1. isolated Ag adatom on Ru(0001) under 3% biaxial compressive strain: r2SCAN+rVV10 (remark: this method missed its lab check on metal adatoms) adsorption energy from the free atom (negative if bound) -2.969 eV
2. individual Ti adatom on Cu(110) at +1.5% (tensile) in-plane biaxial strain: DFT (PBEsol) (remark: the same calculation in r2SCAN+rVV10 missed its lab check on metal adatoms; the adatom is metastable, as it's lower once it enters or rearranges the surface) adsorption energy from the free atom (negative if bound) -4.674 eV
3. isolated Ag adatom on Au(111) under 3% biaxial compressive strain: r2SCAN+rVV10 (remark: this method missed its lab check on metal adatoms) adsorption energy from the free atom (negative if bound) -2.527 eV
4. a single Co adatom on Pt(111) with a quarter monolayer of I: DFT (PBEsol) (remark: the same calculation in r2SCAN+rVV10 missed its lab check on metal adatoms; the adatom is metastable, as it's lower once it enters or rearranges the surface; the added element's arrangement is assumed) adsorption energy from the free atom (negative if bound) -4.964 eV